Simulation summary

Ta2Ru8Ga7Ge in Amm2 by r²SCAN -> net moment 0.0 μB/atom
Li3TlGa2O6 in Pc by r2SCAN+rVV10 -> bulk modulus 87 GPa